{"compound": "N in place of one Ti atom 0.2 Å below the TiN(100) surface", "system": "N relaxes off the site", "method": "r2SCAN+rVV10 on rescaled rev-vdW-DF2 geometries", "remark": "the same calculation in rev-vdW-DF2 missed its lab check on pure metals; metastable, as the impurity lies over 1 eV lower away from the site", "reaction energy of N-for-Ti substitution by NH3 gas, with 3/2 H2(g) and solid Ti as by-products [eV]": 6.89}
{"compound": "substitutional W on the Ta site in amorphous Ta50Si20N30", "system": "site average", "method": "PBEsol on r2SCAN geometries", "remark": "not checked against measurements; a learned potential made the glass", "substitutional defect formation energy (bulk W and bulk Ta reservoirs) [eV]": 1.05}